First-principles data

Task: estimate the DD-PBE0 on HSE06 geometries result for F substituting for O neighboring La substituting for Hf in baddeleyite-type HfO<sub>2</sub> (charge +1, spin 1/2, on the O site with 3 Hf at a mean 2.08 Å, about C1 symmetry, nucleus: Hf with 7 O at 2.02 to 2.46 Å, 2.04 Å from the atom with the most spin) (remark: the isotropic part lacks core polarization).
Answer: isotropic hyperfine coupling constant of ¹⁷⁷Hf -22.0 MHz and axial part (A∥ − A<sub>iso</sub>)/2 of the ¹⁷⁷Hf hyperfine tensor -0.98 MHz